According to LDA, a neutral native Sn interstitial ($\mathrm{Sn_{i}}$) in Si$_{2}$GeSn (space group #160) (52-atom supercell) has an average DOS within approximately ±0.4 eV of the Fermi level of 0.135 states/eV per atom.

According to PET-MAD-S 1.6 (machine-learned potential), a neutral Ti vacancy in TiNb2Mo4 (space group Cm) (28-atom cell, from the pure elements) has a formation energy E$_{f}$ of 2.83 eV.

According to PBEsol, substitutional Cl on the O site ($\mathrm{Cl_{O}}$) (site 2 of 2) in strontium titanium trioxide (space group #127) (1/18 substitution) has an a of 5.508 Å, a lattice constant c of 4.067 Å, an avg. dopant–NN distance (2 neighbors) of 2.345 Å and an atomic volume change ΔΩ/Ω$_{0}$ of 4.347 %.

At the r²SCAN level, Pt substituting for Ru in RuCoAl2 (space group I4/mmm) (25% Pt) (remark: doubtful) shows an average DOS within approximately ±0.4 eV of the Fermi level of 0.260 states/eV per atom.